| compound | symmetry | case | functional | result |
|---|---|---|---|---|
| trigonal C3Ca2MgO9 | P31c | temp. 300 K | r2SCAN meta-GGA | frequency ω at which the normalized cumulative κ_L reaches 90% 192 1/cm |
| Sr3Mg2 | R-3c | - | r2SCAN meta-GGA | bulk resistivity times mean free path along the axis where the product is largest 38.6 ×10⁻¹⁶ Ω m² |